Simulation summary

At the GGA-PBEsol level, a neutral Cu interstitial in Cd2SnGeAs4 (space group I-42m) (32-atom cell, from the pure elements) shows a formation energy of 0.71 eV.
According to r²SCAN, BaSrPtZn (space group R3m) has a calculated band gap of 0.00 eV.
According to PET-OMat-S (machine-learned potential), Sc5S6 (space group C2/m) (remark: without LO-TO splitting) has a highest zone-center phonon frequency of 331 cm-1.
At the r²SCAN level, BeCd4S5 (space group I-4) shows a hole mass (harmonic mean over directions) of 0.417 m_e, a shear modulus (Hill average) of 23.06 GPa, a Young's modulus (Hill average) of 62.06 GPa, an elastic constant C11 of 91.31 GPa, an elastic constant C12 of 50.43 GPa and an elastic constant C13 of 58.05 GPa.
According to LDA, a neutral vacant molybdenum site (Va(Mo)) (6-fold site) in Mo10Si5P (space group C2) (32-atom cell) has a density of states within about 0.4 eV of the Fermi level of 0.654 states/eV per atom.
At the HSEsol level, a gold-on-zinc substitution (Au(Zn)) (site 4 of 5) in Ba2Zn7Al (space group P-4m2) (7.14% Au) shows a density of states within about 0.4 eV of the Fermi level of 0.525 states/eV per atom.
At the HSE level, NbV2Mo3Si2 (space group C2) shows a volume of 14.1 Å³/atom.
According to GGA-PBEsol, Ti2PdN(11-20) surface (space group P6_3/mmc) (5.9 Å film) has a work function of 3.50 eV.